Relaxed structures from a DFT study of a Si dangling bond (backed by two Si and one O) near the interface of HfO2 on Si(001)

They can include metastable forms and reference structures, such as a clean host or a free molecule. Learned potentials proposed many of the starting structures, and made any amorphous part.

A reaction's end (H7Hf39NO90Si104), relaxed in r2SCAN:
241
Lattice="10.8885 0 0 0 10.8885 0 -0.3885 -0.5417 31.6355" pbc="T T T"
O 1.325 9.345 0.154
O 1.191 4.142 0.265
Si 7.636 8.372 0.377
Si 0.156 10.476 0.397
Si 5.354 10.698 0.424
Si 2.406 3.069 0.532
Si 10.871 5.185 0.647
Si 7.441 3.174 0.722
Si 5.823 4.969 0.719
Si 2.388 8.213 0.678
Si 1.234 1.31 1.666
Si 9.321 9.472 1.683
Si 6.532 1.331 1.827
Si 9.3 4.02 1.911
Si 3.97 4.102 1.92
Si 6.692 6.789 1.888
Si 3.923 9.493 1.871
Si 1.138 6.742 1.962
Si 8.009 -0.024 3.096
Si 10.723 2.598 3.131
Si 2.546 0.012 3.163
Si 5.279 8.119 3.218
Si 10.623 8.148 3.189
Si 5.213 2.652 3.268
Si 2.584 5.438 3.263
Si 8.049 5.465 3.282
Si 9.35 1.3 4.525
Si 1.185 4.012 4.516
Si 1.15 9.52 4.505
Si 6.661 9.513 4.514
Si 3.869 1.312 4.613
Si 6.622 4.059 4.556
Si 3.908 6.802 4.612
Si 9.378 6.8 4.641
Si 5.285 -0.044 5.903
Si 10.693 -0.04 5.908
Si 2.519 2.692 5.937
Si 7.998 2.686 5.886
Si 5.265 5.412 5.936
Si 10.753 5.396 5.913
Si 2.512 8.168 5.903
Si 7.982 8.166 5.93
Si 9.358 4.049 7.246
Si 1.155 1.329 7.272
Si 6.634 1.331 7.269
Si 3.895 4.053 7.296
Si 1.197 6.774 7.288
Si 6.626 6.793 7.272
Si 3.902 9.501 7.255
Si 9.345 9.503 7.299
Si 2.543 -0.024 8.602
Si 5.27 2.687 8.638
Si 10.697 2.699 8.624
Si 8.008 5.428 8.594
Si 5.245 8.134 8.622
Si 10.706 8.13 8.644
Si 7.982 -0.023 8.654
Si 2.55 5.421 8.665
Si 3.879 1.324 9.987
Si 9.353 1.35 9.997
Si 1.161 4.048 10.001
Si 6.652 4.084 9.954
Si 3.925 6.78 10.019
Si 9.346 6.759 10.002
Si 1.205 9.503 9.971
Si 6.589 9.495 9.992
Si 10.748 -0.009 11.323
Si 8.008 2.751 11.326
Si 7.936 8.101 11.328
Si 5.217 -0.037 11.358
Si 2.518 2.679 11.353
Si 5.299 5.402 11.353
Si 10.714 5.413 11.382
Si 2.553 8.154 11.35
Si 6.574 1.422 12.603
Si 9.341 9.494 12.572
Si 3.902 4.04 12.672
Si 1.23 6.775 12.709
Si 1.182 1.333 12.77
Si 9.36 4.062 12.768
Si 6.617 6.749 12.772
Si 3.87 9.49 12.774
Si 7.987 0.052 13.801
Si 10.67 8.142 13.948
Si -0.129 2.736 14.149
Si 5.212 2.686 14.062
Si 2.647 5.425 14.07
Si 5.216 8.094 14.123
Si 2.524 -0.025 14.174
Si 7.99 5.392 14.157
Si 6.681 9.595 15.14
Si 9.24 1.326 15.299
Si 9.464 6.754 15.416
Si 1.098 9.425 15.411
Si 3.953 1.297 15.547
Si 1.328 4.107 15.496
Si 6.522 4.052 15.469
Si 3.919 6.737 15.623
Si 8.106 8.339 16.423
Si 1.982 7.637 16.642
Si 10.309 10.592 16.565
Si 5.561 -0.005 16.737
Si 7.615 2.369 16.66
Si 0.354 5.871 16.729
Si 2.925 2.958 16.889
H 0.145 2.726 17.148
Si 5.142 5.209 17.08
O 9.158 9.481 17.201
O 6.637 1.156 17.266
O 6.972 7.647 17.321
H 10.405 2.917 17.505
O 4.048 4.014 17.554
N 8.287 3.303 17.945
O 10.595 0.369 18.048
H 7.912 4.244 17.976
H 2.18 8.081 18.041
O 5.027 9.915 17.971
O 2.389 2.314 18.302
O 0.045 5.445 18.259
O 5.753 5.736 18.513
H 8.268 2.87 18.86
Hf 5.981 7.977 19.034
Hf 9.226 10.222 19.327
O 7.715 8.969 19.413
Hf 1.005 1.39 19.46
O 3.919 7.88 19.576
O 1.692 10.299 19.555
Hf 3.696 9.996 19.71
O 8.576 6.115 19.847
O 8.102 0.925 19.886
O 10.6 2.82 19.887
O 4.352 1.052 19.961
Hf 10.127 4.837 19.971
O 5.99 2.998 20.087
Hf 3.953 3.155 20.22
O 10.117 8.73 20.31
O 2.489 4.544 20.495
Hf 6.841 4.937 20.493
O 5.497 9.711 20.641
O 6.526 7.106 20.747
O 10.496 0.358 20.799
Hf 6.268 0.878 20.805
O 8.527 3.767 20.753
O 2.096 1.949 21.079
O 4.82 5.055 21.062
Hf 3.341 6.611 21.139
Hf 8.387 7.84 21.174
Hf 9.242 1.987 21.456
O 0.349 5.27 21.549
Hf 0.87 9.576 21.486
O 1.527 7.637 21.581
O 2.964 10.053 21.645
O 7.642 9.91 21.881
O 7.324 1.916 22.227
O 4.044 2.881 22.255
Hf 1.671 3.802 22.294
O 4.43 7.655 22.336
O 9.14 6.347 22.422
O 6.897 4.932 22.529
O -0.206 2.831 22.615
O 5.246 0.462 22.664
Hf 3.205 0.857 22.75
Hf 5.701 9.107 22.765
O 3.034 5.437 22.939
O 10.195 8.734 22.858
Hf 0.166 6.762 23.001
Hf 5.006 4.533 23.241
O 7.422 7.966 23.239
O 1.094 -0.25 23.276
O 9.27 0.758 23.407
O 2.062 2.254 23.7
Hf 8.633 9.758 23.721
Hf 7.847 6.013 24.033
Hf 0.241 1.475 24.122
Hf 6.771 1.486 24.128
O 0.87 5.045 24.07
O 1.642 7.735 24.346
O 5.949 3.24 24.435
O 6.695 10.351 24.436
O 3.315 -0.256 24.507
O 5.738 5.994 24.529
O 9.942 6.657 24.844
O 4.978 8.592 24.764
Hf 2.618 6.004 24.96
O 3.664 4.256 25.1
O 8.553 4.42 25.227
Hf 1.671 9.576 25.277
O 5.141 1.322 25.624
O 0.277 2.866 25.566
O 8.883 9.623 25.711
O 0.75 0.399 25.822
O 8.008 1.52 25.771
Hf 10.528 4.807 25.779
O 7.663 7.059 25.844
Hf 4.782 10.267 25.92
Hf 5.686 7.256 26.108
Hf 4.406 3.007 26.402
O 3.669 6.844 26.494
O 1.418 5.674 26.559
Hf 9.425 7.777 26.579
O 0.364 8.706 26.742
O 3.058 9.49 26.806
Hf 7.817 3.29 26.869
O 5.959 4.195 26.905
O 6.241 9.199 27.061
Hf 8.024 -0.137 27.321
Hf 0.5 1.831 27.383
O 2.533 2.698 27.351
O 9.791 3.387 27.373
O 9.901 5.996 27.518
O 9.832 0.503 27.872
O 4.506 0.317 27.96
O 7.108 1.697 28.026
Hf 2.357 6.685 28.132
O 6.136 6.733 28.117
O 8.911 8.904 28.221
O 1.446 0.227 28.572
O 3.697 5.295 28.676
Hf -0.058 9.725 28.699
O 4.755 2.954 28.774
O 7.84 4.323 28.758
Hf 3.132 9.938 28.837
Hf 5.875 4.893 28.891
Hf 10.116 4.636 29.03
O 1.647 8.471 29.017
O 0.555 2.986 29.103
O 6.947 -0.446 29.203
Hf 2.533 3.629 29.159
O 1.222 5.379 29.191
O 4.374 8.422 29.236
Hf 6.361 8.479 29.185
Hf 5.65 1.167 29.289
O 7.488 7.348 30.487
O 10.205 10.246 30.518
O 4.417 -0.05 30.642
O 2.793 2.428 30.741
O 5.354 4.871 30.801
H 7.261 2.297 30.876
O 9.777 5.132 30.917
H 2.653 6.993 31.16
O 6.081 9.007 31.572

A reaction's end (H7Hf39NO90Si104), relaxed in r2SCAN:
241
Lattice="10.8885 0 0 0 10.8885 0 -0.3885 -0.5417 31.6355" pbc="T T T"
O 1.324 9.349 0.154
O 1.19 4.147 0.265
Si 7.635 8.375 0.38
Si 0.153 10.478 0.397
Si 5.354 10.702 0.423
Si 2.401 3.07 0.535
Si 10.866 5.187 0.646
Si 7.439 3.176 0.725
Si 5.82 4.97 0.723
Si 2.385 8.216 0.678
Si 1.229 1.312 1.669
Si 9.319 9.475 1.686
Si 6.529 1.333 1.83
Si 9.298 4.023 1.914
Si 3.966 4.103 1.921
Si 6.689 6.792 1.89
Si 3.921 9.496 1.871
Si 1.135 6.746 1.961
Si 8.007 -0.021 3.099
Si 10.72 2.601 3.134
Si 2.544 0.014 3.164
Si 5.276 8.122 3.219
Si 10.621 8.151 3.191
Si 5.211 2.655 3.271
Si 2.58 5.442 3.263
Si 8.047 5.468 3.284
Si 9.347 1.303 4.528
Si 1.183 4.016 4.518
Si 1.149 9.524 4.507
Si 6.659 9.516 4.516
Si 3.866 1.315 4.615
Si 6.62 4.062 4.558
Si 3.905 6.805 4.613
Si 9.376 6.804 4.643
Si 5.283 -0.041 5.904
Si 10.692 -0.036 5.91
Si 2.518 2.696 5.94
Si 7.996 2.69 5.889
Si 5.262 5.416 5.939
Si 10.751 5.401 5.914
Si 2.511 8.171 5.905
Si 7.98 8.169 5.932
Si 9.356 4.055 7.248
Si 1.153 1.334 7.275
Si 6.632 1.334 7.269
Si 3.893 4.056 7.299
Si 1.195 6.778 7.289
Si 6.625 6.797 7.275
Si 3.9 9.504 7.257
Si 9.343 9.507 7.302
Si 2.541 -0.019 8.603
Si 5.27 2.689 8.64
Si 10.696 2.707 8.627
Si 8.006 5.431 8.597
Si 5.244 8.139 8.624
Si 10.704 8.132 8.646
Si 7.979 -0.018 8.656
Si 2.547 5.425 8.668
Si 3.877 1.327 9.988
Si 9.349 1.36 9.997
Si 1.159 4.055 10.008
Si 6.653 4.085 9.958
Si 3.925 6.782 10.019
Si 9.345 6.761 10.006
Si 1.203 9.507 9.973
Si 6.588 9.499 9.995
Si 10.744 0.001 11.316
Si 8.009 2.758 11.337
Si 7.935 8.102 11.332
Si 2.553 8.156 11.349
Si 5.216 -0.032 11.36
Si 2.522 2.687 11.356
Si 5.298 5.402 11.352
Si 10.71 5.418 11.393
Si 6.567 1.432 12.609
Si 9.337 9.508 12.565
Si 3.908 4.043 12.681
Si 1.23 6.782 12.712
Si 1.183 1.337 12.762
Si 9.356 4.071 12.789
Si 6.621 6.74 12.772
Si 3.872 9.49 12.772
Si 7.974 0.052 13.799
Si 10.676 8.168 13.937
Si 5.221 2.699 14.083
Si 2.649 5.429 14.074
Si 5.216 8.083 14.114
Si 2.522 -0.019 14.16
Si -0.118 2.734 14.155
Si 7.982 5.399 14.186
Si 6.673 9.583 15.134
Si 9.231 1.331 15.287
Si 9.482 6.788 15.402
Si 1.104 9.443 15.407
Si 3.935 1.3 15.537
Si 6.53 4.039 15.523
Si 1.332 4.119 15.509
Si 3.925 6.736 15.623
H 9.631 4.03 16.117
Si 8.114 8.351 16.425
Si 10.315 -0.268 16.554
Si 2.006 7.669 16.644
Si 5.514 -0.04 16.716
Si 7.601 2.317 16.701
H 9.262 4.18 16.748
Si 0.377 5.915 16.726
Si 2.912 2.957 16.888
Si 5.135 5.203 17.095
O 6.587 1.107 17.248
O 9.17 9.502 17.2
O 6.993 7.66 17.337
O 4.036 4.006 17.569
O 10.579 0.442 18.023
H 2.219 8.137 18.031
O 4.991 9.883 17.96
N 8.191 3.082 18.137
O 0.039 5.464 18.245
O 2.354 2.296 18.279
H 9.082 2.716 18.458
O 5.726 5.76 18.523
H 7.52 2.838 18.869
Hf 5.974 7.973 19.036
Hf 9.237 10.219 19.309
O 7.712 8.983 19.428
Hf 1.011 1.38 19.473
O 1.674 10.282 19.54
O 3.905 7.865 19.582
Hf 3.678 9.978 19.701
O 10.564 2.813 19.778
O 8.095 0.874 19.927
O 8.592 6.141 19.862
O 4.363 1.032 19.97
O 6.014 2.999 20.05
Hf 10.119 4.842 19.958
Hf 3.98 3.146 20.231
O 10.113 8.731 20.304
O 2.501 4.53 20.495
Hf 6.859 4.94 20.463
O 5.472 9.675 20.64
O 6.526 7.101 20.745
O 10.499 0.361 20.793
Hf 6.266 0.794 20.837
O 8.55 3.792 20.814
O 2.099 1.955 21.078
O 4.832 5.039 21.055
Hf 3.335 6.589 21.13
Hf 8.385 7.836 21.172
Hf 9.213 1.987 21.446
O 0.349 5.261 21.535
Hf 0.859 9.568 21.486
O 1.52 7.628 21.58
O 2.946 10.049 21.636
O 7.575 9.932 21.915
O 7.301 1.905 22.226
O 4.075 2.857 22.257
Hf 1.672 3.798 22.291
O 4.42 7.628 22.339
O 9.14 6.349 22.428
O 6.895 4.946 22.516
O -0.195 2.807 22.576
O 5.234 0.426 22.682
Hf 3.197 0.844 22.753
O 10.175 8.736 22.848
Hf 5.678 9.079 22.789
O 3.038 5.418 22.937
Hf 0.161 6.755 22.999
Hf 5.019 4.526 23.236
O 7.417 7.964 23.242
O 1.088 -0.256 23.273
O 9.257 0.756 23.4
O 2.061 2.249 23.696
Hf 8.614 9.757 23.726
Hf 7.843 6.008 24.03
Hf 0.233 1.47 24.109
Hf 6.758 1.482 24.131
O 0.866 5.038 24.062
O 1.637 7.728 24.344
O 5.979 3.251 24.44
O 3.308 -0.272 24.505
O 5.734 5.99 24.53
O 6.677 10.348 24.481
O 9.942 6.655 24.846
O 4.965 8.577 24.77
Hf 2.619 5.995 24.955
O 3.663 4.245 25.102
O 8.552 4.42 25.221
Hf 1.666 9.567 25.28
O 5.112 1.33 25.605
O 0.267 2.86 25.554
O 8.885 9.619 25.709
O 0.743 0.395 25.814
O 8.004 1.518 25.766
Hf 10.525 4.802 25.775
O 7.659 7.054 25.846
Hf 4.787 10.266 25.916
Hf 5.681 7.245 26.117
Hf 4.39 3.003 26.415
O 3.663 6.832 26.496
O 1.415 5.664 26.553
Hf 9.421 7.77 26.578
O 0.361 8.699 26.744
O 3.058 9.481 26.804
Hf 7.805 3.29 26.856
O 5.947 4.196 26.908
O 6.233 9.188 27.066
Hf 8.018 -0.14 27.314
Hf 0.489 1.826 27.376
O 2.518 2.696 27.354
O 9.781 3.381 27.364
O 9.896 5.99 27.516
O 9.825 0.497 27.869
O 4.502 0.316 27.951
O 7.097 1.695 28.014
Hf 2.344 6.676 28.129
O 6.129 6.729 28.125
O 8.906 8.9 28.218
O 1.44 0.222 28.565
O 3.684 5.289 28.681
Hf -0.064 9.722 28.7
O 4.744 2.95 28.775
O 7.834 4.318 28.753
Hf 3.128 9.932 28.829
Hf 5.866 4.887 28.894
Hf 10.098 4.627 29.027
O 1.643 8.466 29.016
O 0.538 2.979 29.101
O 6.945 -0.445 29.198
Hf 2.515 3.625 29.164
O 1.208 5.372 29.187
O 4.375 8.428 29.245
Hf 6.361 8.479 29.189
Hf 5.644 1.164 29.285
O 7.49 7.351 30.49
O 10.201 10.245 30.518
O 4.42 -0.044 30.642
O 2.783 2.424 30.742
O 5.352 4.869 30.804
H 7.255 2.3 30.878
O 9.77 5.127 30.915
H 2.65 6.995 31.16
O 6.082 9.011 31.572

A reaction's end (H7Hf39NO90Si104), relaxed in r2SCAN:
241
Lattice="10.8885 0 0 0 10.8885 0 -0.3885 -0.5417 31.6355" pbc="T T T"
O 1.341 9.331 0.158
O 1.206 4.133 0.269
Si 7.651 8.364 0.372
Si 0.171 10.459 0.402
Si 5.38 10.705 0.43
Si 2.415 3.05 0.529
Si 7.462 3.159 0.726
Si 5.838 4.949 0.724
Si -0.009 5.169 0.651
Si 2.408 8.2 0.672
Si 1.251 1.291 1.67
Si 9.341 9.449 1.688
Si 6.562 1.317 1.842
Si 9.32 3.998 1.92
Si 3.989 4.072 1.92
Si 6.715 6.771 1.885
Si 3.948 9.478 1.865
Si 1.161 6.724 1.958
Si 8.034 -0.047 3.103
Si 10.744 2.576 3.137
Si 2.57 -0.01 3.162
Si 5.3 8.099 3.214
Si 10.648 8.125 3.191
Si 5.237 2.631 3.276
Si 2.605 5.415 3.26
Si 8.07 5.446 3.285
Si 9.378 1.271 4.531
Si 1.212 3.987 4.519
Si 1.178 9.496 4.506
Si 6.686 9.485 4.515
Si 3.895 1.284 4.616
Si 6.648 4.036 4.562
Si 3.935 6.775 4.608
Si 9.406 6.774 4.644
Si 5.312 -0.075 5.905
Si 10.722 -0.068 5.912
Si 2.546 2.665 5.939
Si 8.026 2.655 5.89
Si 5.29 5.386 5.939
Si 10.781 5.369 5.917
Si 2.541 8.139 5.901
Si 8.009 8.137 5.932
Si 9.391 4.014 7.248
Si 1.185 1.299 7.275
Si 6.664 1.294 7.271
Si 3.925 4.022 7.298
Si 1.231 6.744 7.289
Si 6.658 6.76 7.275
Si 3.933 9.465 7.258
Si 9.376 9.471 7.301
Si 2.572 -0.058 8.6
Si 5.3 2.649 8.637
Si 10.734 2.67 8.631
Si 8.037 5.385 8.594
Si 5.279 8.099 8.626
Si 10.738 8.096 8.643
Si 8.013 -0.059 8.659
Si 2.584 5.39 8.669
Si 3.909 1.285 9.984
Si 9.384 1.32 9.997
Si 1.204 4.016 10.013
Si 6.684 4.037 9.958
Si 3.967 6.739 10.025
Si 9.386 6.711 9.992
Si 6.627 9.45 10
Si 1.236 9.469 9.972
Si -0.109 -0.036 11.319
Si 8.041 2.712 11.338
Si 7.976 8.034 11.324
Si 2.589 8.115 11.344
Si 5.25 -0.074 11.352
Si 2.568 2.647 11.364
Si 5.336 5.35 11.361
Si 10.747 5.377 11.389
Si 9.378 9.442 12.545
Si 6.603 1.378 12.609
Si 3.96 3.989 12.707
Si 1.274 6.735 12.707
Si 1.214 1.311 12.764
Si 9.389 4.03 12.783
Si 6.677 6.667 12.781
Si 3.91 9.45 12.763
Si 7.996 -0.038 13.77
Si -0.158 8.131 13.929
Si 2.566 -0.042 14.144
Si 5.289 2.643 14.115
Si 2.671 5.371 14.08
Si 5.262 8.022 14.079
Si -0.102 2.707 14.159
Si 8.043 5.33 14.225
Si 6.695 9.509 15.131
Si 9.267 1.239 15.226
Si 9.55 6.761 15.409
Si 1.155 9.427 15.386
Si 3.965 1.263 15.545
Si 1.331 4.082 15.533
Si 6.615 3.94 15.608
Si 3.994 6.68 15.584
Si 8.157 8.315 16.44
Si 10.361 10.583 16.547
Si 2.12 7.681 16.586
Si 5.506 -0.131 16.706
Si 7.668 2.102 16.713
Si 0.503 5.954 16.74
Si 2.926 2.928 16.883
H 9.141 4.394 17.056
Si 5.161 5.168 17.106
O 9.206 9.476 17.19
O 6.621 0.948 17.276
O 7.095 7.594 17.4
O 4.035 3.997 17.549
H 8.48 5.755 17.717
H 8.412 2.453 17.933
N 8.713 4.78 17.891
O 4.964 9.809 17.945
O 10.596 0.439 17.996
H 7.833 4.29 17.995
H 2.316 8.119 17.984
O 2.351 2.282 18.263
O 0.301 5.663 18.317
O 5.732 5.755 18.528
Hf 5.971 8.001 19.057
Hf 9.217 10.269 19.291
O 7.683 9.047 19.433
Hf 0.985 1.418 19.468
O 1.653 10.305 19.546
O 3.893 7.882 19.598
O 10.569 2.878 19.741
Hf 3.655 10.003 19.713
Hf 10.102 4.906 19.833
O 8.071 0.926 19.893
O 4.364 1.056 19.94
O 5.986 3.083 20.015
O 8.612 6.264 19.966
Hf 3.974 3.178 20.252
O 10.091 8.795 20.296
O 2.486 4.562 20.495
Hf 6.826 4.988 20.528
O 5.45 9.702 20.638
O 8.513 3.837 20.692
O 10.468 0.42 20.774
Hf 6.257 0.824 20.821
O 6.498 7.155 20.772
O 2.088 1.987 21.067
O 4.804 5.082 21.1
Hf 3.297 6.623 21.145
Hf 8.383 7.902 21.208
Hf 9.175 2.066 21.374
O 0.283 5.296 21.513
Hf 0.829 9.604 21.48
O 1.483 7.668 21.587
O 2.926 10.092 21.641
O 7.534 9.994 21.925
O 7.277 1.968 22.194
O 4.089 2.864 22.264
Hf 1.598 3.843 22.257
O 4.373 7.672 22.353
O 9.089 6.391 22.482
O -0.251 2.84 22.555
O 6.877 4.95 22.55
O 5.217 0.46 22.678
Hf 3.176 0.889 22.758
O 10.113 8.764 22.821
Hf 5.644 9.116 22.791
O 2.992 5.437 22.941
Hf 0.116 6.775 22.992
O 1.041 -0.234 23.272
Hf 4.981 4.546 23.262
O 7.377 8.017 23.264
O 9.196 0.802 23.413
O 2.012 2.292 23.667
Hf 8.577 9.801 23.738
Hf 0.187 1.502 24.09
Hf 6.75 1.521 24.107
O 0.819 5.066 24.056
Hf 7.806 6.048 24.056
O 1.598 7.756 24.349
O 3.274 -0.23 24.507
O 5.977 3.284 24.455
O 5.691 6.032 24.534
O 6.642 10.394 24.499
O 4.93 8.616 24.774
Hf 2.577 6.02 24.949
O 9.916 6.688 24.866
O 3.64 4.272 25.102
O 8.519 4.454 25.23
Hf 1.637 9.599 25.277
O 0.226 2.883 25.544
O 5.082 1.372 25.596
O 8.857 9.644 25.716
O 0.705 0.423 25.802
O 7.973 1.546 25.771
Hf 10.489 4.827 25.777
O 7.619 7.084 25.869
Hf 4.769 10.31 25.909
Hf 5.637 7.283 26.124
Hf 4.362 3.03 26.424
O 3.622 6.854 26.497
O 1.381 5.673 26.551
Hf 9.39 7.794 26.586
O 0.333 8.728 26.751
O 3.038 9.507 26.798
Hf 7.77 3.316 26.851
O 5.917 4.23 26.912
O 6.205 9.223 27.07
Hf 7.989 -0.106 27.314
Hf 0.458 1.849 27.365
O 2.484 2.723 27.35
O 9.749 3.402 27.363
O 9.869 6.014 27.527
O 9.799 0.52 27.876
O 4.475 0.349 27.951
O 7.069 1.727 28.019
Hf 2.299 6.682 28.125
O 6.087 6.759 28.131
O 8.872 8.925 28.228
O 1.417 0.241 28.557
O 3.649 5.312 28.694
Hf -0.086 9.744 28.692
O 4.713 2.977 28.766
O 7.806 4.346 28.756
Hf 3.107 9.945 28.81
Hf 5.837 4.915 28.893
Hf 10.06 4.639 29.029
O 1.63 8.479 29.01
O 0.507 2.991 29.101
O 6.925 -0.411 29.2
Hf 2.482 3.638 29.165
O 1.172 5.383 29.192
Hf 6.365 8.508 29.19
Hf 5.615 1.191 29.288
O 4.383 8.486 29.273
O 7.493 7.348 30.479
O 10.208 10.235 30.53
O 4.442 -0.007 30.674
O 2.777 2.415 30.726
O 5.344 4.857 30.811
H 7.283 2.28 30.883
O 9.763 5.109 30.933
H 2.666 6.982 31.149
O 6.109 9.015 31.577

A reaction's end (H7Hf39NO90Si104), relaxed in r2SCAN:
241
Lattice="10.8885 0 0 0 10.8885 0 -0.3885 -0.5417 31.6355" pbc="T T T"
O 1.32 9.342 0.153
O 1.19 4.143 0.264
Si 7.636 8.371 0.378
Si 0.153 10.475 0.398
Si 5.354 10.699 0.42
Si 2.402 3.066 0.533
Si 10.867 5.183 0.646
Si 7.438 3.172 0.723
Si 5.82 4.966 0.722
Si 2.384 8.211 0.675
Si 1.231 1.307 1.667
Si 9.319 9.469 1.684
Si 6.53 1.328 1.827
Si 9.299 4.017 1.911
Si 3.967 4.097 1.92
Si 6.691 6.787 1.888
Si 3.921 9.491 1.867
Si 1.136 6.74 1.961
Si 8.006 -0.027 3.096
Si 10.72 2.595 3.131
Si 2.545 0.008 3.161
Si 5.276 8.117 3.216
Si 10.621 8.145 3.189
Si 5.212 2.648 3.269
Si 2.58 5.435 3.262
Si 8.047 5.462 3.282
Si 9.348 1.295 4.524
Si 1.183 4.008 4.516
Si 1.15 9.517 4.504
Si 6.659 9.509 4.513
Si 3.868 1.308 4.613
Si 6.621 4.055 4.556
Si 3.906 6.798 4.609
Si 9.376 6.797 4.64
Si 5.283 -0.049 5.902
Si 10.691 -0.044 5.907
Si 2.518 2.688 5.936
Si 7.997 2.68 5.885
Si 5.262 5.408 5.935
Si 10.751 5.392 5.912
Si 2.511 8.163 5.902
Si 7.98 8.162 5.928
Si 9.357 4.044 7.245
Si 1.153 1.325 7.271
Si 6.633 1.325 7.267
Si 3.893 4.049 7.295
Si 1.196 6.769 7.287
Si 6.624 6.789 7.271
Si 3.9 9.495 7.254
Si 9.343 9.499 7.297
Si 2.54 -0.03 8.598
Si 5.269 2.68 8.635
Si 10.698 2.697 8.624
Si 8.004 5.419 8.59
Si 5.243 8.129 8.621
Si 10.703 8.124 8.641
Si 7.98 -0.029 8.654
Si 2.548 5.416 8.665
Si 3.877 1.317 9.98
Si 9.35 1.349 9.993
Si 1.162 4.044 10.007
Si 6.648 4.077 9.954
Si 9.344 6.748 9.995
Si 3.924 6.774 10.018
Si 1.203 9.497 9.969
Si 6.588 9.488 9.993
Si 10.746 -0.01 11.314
Si 8.007 2.749 11.326
Si 2.552 8.146 11.348
Si 7.932 8.08 11.323
Si 5.214 -0.041 11.354
Si 2.526 2.674 11.354
Si 5.292 5.392 11.354
Si 10.71 5.411 11.383
Si 9.341 9.48 12.549
Si 6.566 1.425 12.599
Si 3.907 4.029 12.688
Si 1.229 6.769 12.71
Si 1.188 1.327 12.76
Si 9.352 4.065 12.774
Si 6.619 6.724 12.774
Si 3.872 9.483 12.769
Si 7.971 0.024 13.765
Si 10.673 8.15 13.937
Si -0.125 2.733 14.134
Si 5.234 2.693 14.088
Si 2.631 5.406 14.079
Si 5.212 8.072 14.11
Si 2.527 -0.027 14.165
Si 7.981 5.377 14.185
Si 6.664 9.587 15.123
Si 9.241 1.307 15.226
Si 9.463 6.775 15.4
Si 1.102 9.433 15.406
Si 3.942 1.302 15.539
Si 6.536 4.03 15.548
Si 1.299 4.09 15.516
Si 3.911 6.725 15.613
Si 8.113 8.372 16.414
Si 10.323 -0.258 16.545
Si 7.657 2.289 16.648
Si 1.985 7.639 16.63
Si 5.531 -0.024 16.719
Si 0.347 5.885 16.712
Si 2.906 2.954 16.886
Si 5.117 5.212 17.097
O 6.631 1.105 17.237
O 9.174 9.516 17.192
O 6.986 7.709 17.343
H 8.337 5.133 17.392
H 8.043 5.812 17.476
O 4.014 4.02 17.565
O 10.59 0.46 18.013
N 8.5 2.982 17.969
H 2.184 8.07 18.033
O 5.001 9.907 17.967
H 9.363 2.518 18.218
O 0.048 5.465 18.246
O 2.363 2.283 18.277
O 5.699 5.795 18.52
H 7.913 2.936 18.799
Hf 5.969 7.999 19.048
Hf 9.248 10.228 19.303
O 7.72 9 19.439
Hf 1.032 1.381 19.484
O 1.678 10.281 19.541
O 3.899 7.89 19.588
Hf 3.683 9.998 19.705
O 10.613 2.823 19.831
O 8.11 0.886 19.922
Hf 10.128 4.843 19.946
O 8.606 6.16 19.9
O 4.389 1.049 19.978
O 6.027 3.058 19.996
Hf 4.007 3.163 20.234
O 10.123 8.741 20.299
O 2.512 4.535 20.495
Hf 6.853 4.962 20.487
O 5.477 9.681 20.642
O 8.539 3.782 20.747
O 10.505 0.366 20.795
Hf 6.288 0.789 20.836
O 6.528 7.122 20.751
O 2.119 1.954 21.087
O 4.834 5.059 21.077
Hf 3.335 6.603 21.137
Hf 8.399 7.846 21.177
Hf 9.224 1.996 21.44
O 0.347 5.271 21.53
Hf 0.863 9.574 21.49
O 1.522 7.636 21.587
O 2.951 10.066 21.639
O 7.568 9.962 21.923
O 7.303 1.927 22.215
O 4.106 2.859 22.258
Hf 1.667 3.806 22.282
O 4.416 7.643 22.344
O 9.141 6.355 22.445
O 6.907 4.942 22.527
O -0.201 2.824 22.587
O 5.246 0.431 22.686
Hf 3.212 0.859 22.755
O 10.167 8.741 22.839
Hf 5.682 9.089 22.796
O 3.036 5.422 22.939
Hf 0.161 6.761 23.003
Hf 5.022 4.532 23.249
O 7.422 7.981 23.243
O 1.083 -0.254 23.28
O 9.256 0.77 23.401
O 2.065 2.262 23.69
Hf 8.616 9.77 23.729
Hf 7.847 6.02 24.039
Hf 0.238 1.479 24.11
Hf 6.765 1.493 24.125
O 0.865 5.046 24.062
O 1.638 7.735 24.348
O 5.997 3.263 24.449
O 3.31 -0.262 24.506
O 5.738 6.005 24.53
O 6.683 10.361 24.493
O 4.969 8.589 24.772
O 9.947 6.665 24.853
Hf 2.619 6.002 24.956
O 3.672 4.254 25.103
O 8.556 4.432 25.226
Hf 1.669 9.577 25.281
O 5.112 1.344 25.6
O 0.272 2.868 25.556
O 8.893 9.628 25.71
O 0.747 0.404 25.817
O 8.008 1.527 25.765
Hf 10.528 4.809 25.779
O 7.661 7.067 25.85
Hf 4.791 10.28 25.917
Hf 5.682 7.256 26.121
Hf 4.393 3.01 26.422
O 3.664 6.841 26.495
O 1.418 5.669 26.555
Hf 9.426 7.778 26.582
O 0.365 8.708 26.747
O 3.062 9.491 26.804
Hf 7.805 3.297 26.853
O 5.949 4.206 26.912
O 6.234 9.198 27.069
Hf 8.021 -0.132 27.314
Hf 0.491 1.834 27.378
O 2.521 2.705 27.356
O 9.782 3.388 27.364
O 9.899 5.997 27.519
O 9.827 0.506 27.871
O 4.505 0.327 27.951
O 7.096 1.701 28.012
Hf 2.348 6.683 28.131
O 6.131 6.736 28.125
O 8.908 8.909 28.22
O 1.443 0.231 28.567
O 3.687 5.297 28.682
Hf -0.061 9.73 28.701
O 4.747 2.958 28.776
O 7.837 4.324 28.754
Hf 3.131 9.94 28.829
Hf 5.871 4.895 28.896
Hf 10.099 4.633 29.028
O 1.647 8.474 29.018
O 0.54 2.987 29.102
O 6.947 -0.437 29.2
Hf 2.517 3.633 29.166
O 1.211 5.38 29.189
O 4.376 8.433 29.242
Hf 6.362 8.486 29.19
Hf 5.648 1.171 29.287
O 7.49 7.348 30.487
O 10.203 10.249 30.52
O 4.42 -0.044 30.64
O 2.785 2.425 30.74
O 5.35 4.869 30.805
H 7.256 2.296 30.875
O 9.771 5.128 30.918
H 2.648 6.991 31.156
O 6.083 9.008 31.568
